Simulation summary

Within DFT (r2SCAN), MgPdSn$_{3}$ (C2/m) is found to have a mean Bader basin volume V$_{Bader}$ of Mg of 7.6 Å³, a mean Bader basin volume V$_{Bader}$ of Pd of 26.1 Å³ and a mean Bader basin volume V$_{Bader}$ of Sn of 28.3 Å³.
Fe3InSn5 (P6/mmm) was studied in DFT (r2SCAN), where its mean Bader basin volume V$_{Bader}$ of Fe equals 13.4 Å³, its mean Bader basin volume V$_{Bader}$ of In equals 28.6 Å³ and its mean Bader basin volume V$_{Bader}$ of Sn equals 26.6 Å³.
Ba$_{2}$CuMoO$_{6}$ (I4/mmm) was studied in r2SCAN+U, where its mean Bader basin volume V$_{Bader}$ of Ba equals 21.2 Å³, its mean Bader basin volume V$_{Bader}$ of Cu equals 9.2 Å³, its mean Bader basin volume V$_{Bader}$ of Mo equals 8.2 Å³ and its mean Bader basin volume V$_{Bader}$ of O equals 12.3 Å³.
Cl$_{4}$ReTl (P$\bar{1}$) was studied in r2SCAN+rVV10, where its mean Bader basin volume V$_{Bader}$ of Tl equals 30.3 Å³, its mean Bader basin volume V$_{Bader}$ of Re equals 15.1 Å³ and its mean Bader basin volume V$_{Bader}$ of Cl equals 27.6 Å³.
γ-S (P2/c) was studied in r2SCAN+rVV10, where its mean Bader basin volume V$_{Bader}$ of S equals 25.5 Å³.
Within DFT (r2SCAN), GeNi$_{3}$Zn$_{2}$ (Cmmm) is found to have a mean Bader basin volume V$_{Bader}$ of Ni of 11.7 Å³, a mean Bader basin volume V$_{Bader}$ of Zn of 11.3 Å³ and a mean Bader basin volume V$_{Bader}$ of Ge of 13.0 Å³.
Within DFT (r2SCAN), Ni5Pt3 (Cmmm) is found to have a mean Bader basin volume V$_{Bader}$ of Ni of 10.2 Å³ and a mean Bader basin volume V$_{Bader}$ of Pt of 16.4 Å³.
In$_{2}$Ni$_{3}$Sn (P6/mmm) was studied in DFT (r2SCAN), where its mean Bader basin volume V$_{Bader}$ of Ni equals 13.4 Å³, its mean Bader basin volume V$_{Bader}$ of In equals 19.6 Å³ and its mean Bader basin volume V$_{Bader}$ of Sn equals 22.5 Å³.
Within r2SCAN+rVV10, C$_{18}$H$_{16}$ClN$_{3}$O$_{2}$ (P$\bar{1}$) is found to have a mean Bader basin volume V$_{Bader}$ of C of 9.6 Å³, a mean Bader basin volume V$_{Bader}$ of H of 6.5 Å³, a mean Bader basin volume V$_{Bader}$ of O of 15.7 Å³, a mean Bader basin volume V$_{Bader}$ of N of 14.0 Å³ and a mean Bader basin volume V$_{Bader}$ of Cl of 31.4 Å³.
NaRb$_{2}$S$_{4}$Ta (P$\bar{1}$) was studied in r2SCAN+rVV10, where its mean Bader basin volume V$_{Bader}$ of Rb equals 29.3 Å³, its mean Bader basin volume V$_{Bader}$ of Na equals 9.5 Å³, its mean Bader basin volume V$_{Bader}$ of Ta equals 14.7 Å³ and its mean Bader basin volume V$_{Bader}$ of S equals 38.0 Å³.
NiPtTa$_{4}$ (P4/mcc) was studied in DFT (r2SCAN), where its mean Bader basin volume V$_{Bader}$ of Ta equals 16.2 Å³, its mean Bader basin volume V$_{Bader}$ of Ni equals 14.8 Å³ and its mean Bader basin volume V$_{Bader}$ of Pt equals 19.6 Å³.
Ag$_{12}$Au$_{3}$In (P4/mmm) was studied in DFT (r2SCAN), where its mean Bader basin volume V$_{Bader}$ of Ag equals 16.9 Å³, its mean Bader basin volume V$_{Bader}$ of Au equals 20.0 Å³ and its mean Bader basin volume V$_{Bader}$ of In equals 18.2 Å³.
Within DFT (r2SCAN), Hf2AuSb3 (P-4m2) is found to have a mean Bader basin volume V$_{Bader}$ of Hf of 15.2 Å³, a mean Bader basin volume V$_{Bader}$ of Au of 23.1 Å³ and a mean Bader basin volume V$_{Bader}$ of Sb of 27.5 Å³.
C7H12N4O3S (P21) was studied in r2SCAN+rVV10, where its mean Bader basin volume V$_{Bader}$ of C equals 9.7 Å³, its mean Bader basin volume V$_{Bader}$ of H equals 3.9 Å³, its mean Bader basin volume V$_{Bader}$ of O equals 17.8 Å³, its mean Bader basin volume V$_{Bader}$ of N equals 16.2 Å³ and its mean Bader basin volume V$_{Bader}$ of S equals 5.6 Å³.
SrScPd2Al4 (Amm2) was studied in DFT (r2SCAN), where its mean Bader basin volume V$_{Bader}$ of Sr equals 17.4 Å³, its mean Bader basin volume V$_{Bader}$ of Sc equals 13.2 Å³, its mean Bader basin volume V$_{Bader}$ of Pd equals 31.8 Å³ and its mean Bader basin volume V$_{Bader}$ of Al equals 15.1 Å³.
Within DFT (r2SCAN), CaLaO$_{6}$SbSr (P$\bar{1}$) is found to have a mean Bader basin volume V$_{Bader}$ of Sr of 16.4 Å³, a mean Bader basin volume V$_{Bader}$ of Ca of 12.7 Å³, a mean Bader basin volume V$_{Bader}$ of La of 18.2 Å³, a mean Bader basin volume V$_{Bader}$ of Sb of 9.0 Å³ and a mean Bader basin volume V$_{Bader}$ of O of 14.9 Å³.
Y2MgAg4Al3 (P-4m2) was studied in DFT (r2SCAN), where its mean Bader basin volume V$_{Bader}$ of Y equals 17.6 Å³, its mean Bader basin volume V$_{Bader}$ of Mg equals 6.7 Å³, its mean Bader basin volume V$_{Bader}$ of Ag equals 29.8 Å³ and its mean Bader basin volume V$_{Bader}$ of Al equals 14.3 Å³.
Within DFT (r2SCAN), CaMnOSe (Cmc21) is found to have a mean Bader basin volume V$_{Bader}$ of Ca of 13.3 Å³, a mean Bader basin volume V$_{Bader}$ of Mn of 13.6 Å³, a mean Bader basin volume V$_{Bader}$ of O of 16.1 Å³ and a mean Bader basin volume V$_{Bader}$ of Se of 35.0 Å³.
IrMg$_{2}$Ni (P4/mmm) was studied in DFT (r2SCAN), where its mean Bader basin volume V$_{Bader}$ of Mg equals 5.0 Å³, its mean Bader basin volume V$_{Bader}$ of Ni equals 19.1 Å³ and its mean Bader basin volume V$_{Bader}$ of Ir equals 28.0 Å³.
Cs$_{2}$Pa$_{2}$PuTe$_{6}$ (C2/m) was studied in r2SCAN+rVV10, where its mean Bader basin volume V$_{Bader}$ of Cs equals 40.9 Å³, its mean Bader basin volume V$_{Bader}$ of Pa equals 23.9 Å³, its mean Bader basin volume V$_{Bader}$ of Pu equals 24.4 Å³ and its mean Bader basin volume V$_{Bader}$ of Te equals 49.6 Å³.
Within r2SCAN+rVV10, ordered GeTe$_{0.75}$Se$_{0.25}$ (P2/c) is found to have a mean Bader basin volume V$_{Bader}$ of Ge of 20.1 Å³, a mean Bader basin volume V$_{Bader}$ of Te of 32.8 Å³ and a mean Bader basin volume V$_{Bader}$ of Se of 28.1 Å³.
Within DFT (r2SCAN), D019 Co$_{3}$Mo (P6$_{3}$/mmc) is found to have a mean Bader basin volume V$_{Bader}$ of Mo of 13.0 Å³ and a mean Bader basin volume V$_{Bader}$ of Co of 11.0 Å³.
Within r2SCAN+U, NpO$_{6}$Rb$_{6}$ (R$\bar{3}$) is found to have a mean Bader basin volume V$_{Bader}$ of Rb of 26.6 Å³, a mean Bader basin volume V$_{Bader}$ of Np of 14.4 Å³ and a mean Bader basin volume V$_{Bader}$ of O of 17.0 Å³.
Within DFT (r2SCAN), CoIr$_{12}$Ru$_{3}$ (P4/mmm) is found to have a mean Bader basin volume V$_{Bader}$ of Co of 9.4 Å³, a mean Bader basin volume V$_{Bader}$ of Ru of 12.4 Å³ and a mean Bader basin volume V$_{Bader}$ of Ir of 14.7 Å³.
Al$_{2}$AuY$_{2}$ (C2/m) was studied in DFT (r2SCAN), where its mean Bader basin volume V$_{Bader}$ of Y equals 17.4 Å³, its mean Bader basin volume V$_{Bader}$ of Au equals 34.7 Å³ and its mean Bader basin volume V$_{Bader}$ of Al equals 21.9 Å³.
Within r2SCAN+rVV10, Cl$_{6}$IrKNa$_{2}$ (R3) is found to have a mean Bader basin volume V$_{Bader}$ of K of 20.5 Å³, a mean Bader basin volume V$_{Bader}$ of Na of 9.4 Å³, a mean Bader basin volume V$_{Bader}$ of Ir of 15.0 Å³ and a mean Bader basin volume V$_{Bader}$ of Cl of 31.9 Å³.
Within r2SCAN+rVV10, SbTe$_{2}$Ti$_{2}$ (R$\bar{3}$m) is found to have a mean Bader basin volume V$_{Bader}$ of Ti of 11.4 Å³, a mean Bader basin volume V$_{Bader}$ of Sb of 31.0 Å³ and a mean Bader basin volume V$_{Bader}$ of Te of 36.2 Å³.
Within r2SCAN+U, FeNaO$_{6}$Sr$_{3}$ (R$\bar{3}$c) is found to have a mean Bader basin volume V$_{Bader}$ of Na of 7.8 Å³, a mean Bader basin volume V$_{Bader}$ of Sr of 16.3 Å³, a mean Bader basin volume V$_{Bader}$ of Fe of 6.4 Å³ and a mean Bader basin volume V$_{Bader}$ of O of 14.2 Å³.
Within DFT (r2SCAN), ordered Hf$_{0.5}$Zr$_{1.5}$S$_{3}$ (C2/m) is found to have a mean Bader basin volume V$_{Bader}$ of Hf of 12.7 Å³, a mean Bader basin volume V$_{Bader}$ of Zr of 13.2 Å³ and a mean Bader basin volume V$_{Bader}$ of S of 25.1 Å³.
Within DFT (r2SCAN), AsIrLaO (P4/nmm) is found to have a mean Bader basin volume V$_{Bader}$ of La of 19.2 Å³, a mean Bader basin volume V$_{Bader}$ of Ir of 20.1 Å³, a mean Bader basin volume V$_{Bader}$ of As of 20.1 Å³ and a mean Bader basin volume V$_{Bader}$ of O of 13.2 Å³.
AgCa$_{2}$Ge$_{4}$Zn$_{3}$ (P$\bar{4}$m2) was studied in DFT (r2SCAN), where its mean Bader basin volume V$_{Bader}$ of Ca equals 14.6 Å³, its mean Bader basin volume V$_{Bader}$ of Ag equals 20.9 Å³, its mean Bader basin volume V$_{Bader}$ of Zn equals 16.7 Å³ and its mean Bader basin volume V$_{Bader}$ of Ge equals 23.7 Å³.
CuLiTe$_{2}$Tl$_{2}$ (Ibam) was studied in r2SCAN+rVV10, where its mean Bader basin volume V$_{Bader}$ of Li equals 3.9 Å³, its mean Bader basin volume V$_{Bader}$ of Tl equals 32.3 Å³, its mean Bader basin volume V$_{Bader}$ of Cu equals 15.2 Å³ and its mean Bader basin volume V$_{Bader}$ of Te equals 39.1 Å³.